Calculated properties

* fluorinated m-HfO2(-111) at a coverage of 18.3 F atoms nm⁻², F atom (bonded to Xe) of intact adsorbed XeF2, coverage = 0.76/nm2: PBEsol ΔSCF on r²SCAN+rVV10 geometries (remark: its lab check passed, but had no case like this; the surface is metastable, as it has a lower form; a bond of the surface opens; less sure, as electrons probably drifted into a level that the hole pulls down) F 1s core-level binding energy (CLBE, from the surface's pre-adsorption vacuum level, aligned to one measured peak) 692.19 eV